Computed values

hexagonal GaBa3N3 (P6_3/m) (temperature: 300 K) was studied in r²SCAN, where its cubic forces at classical thermal displacements percent of harmonic equals 21, its four phonon percent of heat carrying phonons scattering equals 10 and its tunnelling percent of conductivity equals 10.
K2VO(P2O7) (P4bm) was studied in r2SCAN+U and HSE06, where its electronic permittivity equals 2.51, its ionic permittivity equals 3.63, its refractive index equals 1.58, its birefringence equals 0.061, its reflectance below the gap equals 0.051 and its electronic polarisability equals 14.8 Å³ per formula unit.
orthorhombic SnRhAgS4 (Imma) (temperature: 600 K) was studied in r²SCAN, where its lattice thermal conductivity within one 100 nm grain (a) equals 1.6 W/(m K), its lattice thermal conductivity within one 100 nm grain (b) equals 1.6 W/(m K) and its lattice thermal conductivity within one 100 nm grain (c) equals 1.4 W/(m K).
Within r2SCAN+U, rhombohedral CrLaO3 (temperature: 600 K) is found to have a lattice thermal conductivity within one 100 nm grain (a) of 1.8 W/(m K), a lattice thermal conductivity within one 100 nm grain (b) of 1.8 W/(m K) and a lattice thermal conductivity within one 100 nm grain (c) of 2.3 W/(m K).
hexagonal NbBaO3 (P6_3/mmc) was studied in r2SCAN + spin-orbit coupling (remark: The undoped crystal's own electrons and holes change the coefficient by 10 μV/K or more up to 10¹⁹ per cm³ at 300 K, up to 10²⁰ at 600 K and up to 10²⁰ at 900 K, and the second set's often at heavier doping and lower temperature too. Those values hang on the gap, and on giving electrons and holes the same relaxation time. r2SCAN usually makes a gap too narrow. HSE06 gives these bands a gap of 0.84 eV), where its undoped conductivity over relaxation time (a, 300 K) equals 0.32 ×10¹⁸ per Ω m s, its undoped conductivity over relaxation time (a, 600 K) equals 1.9 ×10¹⁸ per Ω m s, its undoped conductivity over relaxation time (a, 900 K) equals 4.6 ×10¹⁸ per Ω m s, its undoped conductivity over relaxation time (c, 300 K) equals 0.92 ×10¹⁸ per Ω m s, its undoped conductivity over relaxation time (c, 600 K) equals 5.4 ×10¹⁸ per Ω m s and its undoped conductivity over relaxation time (c, 900 K) equals 12 ×10¹⁸ per Ω m s.
Within r²SCAN, cubic ZnLiSb (F-43m) (temperature: 300 K) is found to have a frequency below which heat is carried in 100 nm grains (50%) of 59 cm-1 and a frequency below which heat is carried in 100 nm grains (90%) of 96 cm-1.
Within r2SCAN + spin-orbit coupling, electron transport in orthorhombic CaGeO3 perovskite is found to have a Seebeck coefficient at 600 K (doping 1e+18 per cm³) of -496 μV/K, a Seebeck coefficient at 600 K (doping 1e+19 per cm³) of -300 μV/K and a Seebeck coefficient at 600 K (doping 1e+20 per cm³) of -126 μV/K.
Within r2SCAN and r2SCAN+rVV10, BaCu2SnSe4 (Ama2) is found to have a largest Pockels coefficient of 2.40 pm/V, a largest n3r of 65.9 pm/V and a largest n3r over the permittivity along the field of 5.18 pm/V.